crystal & space group & system & theory & remark & equilibrium activation energy for diffusion by the V vacancy mechanism, relative to its most stable site (V-rich limit) [eV] & activation energy for V-vacancy-mediated diffusion at equilibrium under N-rich conditions, referenced to the most stable site [eV] \\
\hline
V2N & P-31m & dissolved Ge, rich limits set by the pure elements or spontaneous vacancies, ignoring other compounds & RPBE on r2SCAN geometries & the same calculation in r2SCAN missed its lab check; this route is in doubt & 4.82 & 3.35 \\